DFT results

DFT (PBEsol) gives cubic In3S4 (space group P-43m) a bulk modulus of 28 GPa.

PET-OMat-S (machine-learned potential) predicts that Hg3S2Se (space group R3m) (on the lattice of Cd3S2Se) has a bulk modulus of 55 GPa.